Simulation summary

## two-atom system of uncharged N and Rh in free space, most stable electronic state found within the spin-unrestricted approach
scalar-relativistic r²SCAN results
⟨S²⟩ at 1 Å: 0.00
⟨S²⟩ at 1.1 Å: 0.00
⟨S²⟩ at 1.2 Å: 0.00
⟨S²⟩ at 1.3 Å: 0.00
⟨S²⟩ at 1.4 Å: 2.01
⟨S²⟩ at 1.5 Å: 2.01